Simulation summary

Task: estimate the a learned potential, which relaxed it where DFT didn't result for Sc2PtSn2 in P4/mbm.
Answer: MLIP-relaxed volume 20.82 Å³/atom, ML-potential formation energy at its own relaxed geometry -0.741 eV/atom and distance to the convex hull for the structure optimised solely with a machine-learnt potential 198 meV per atom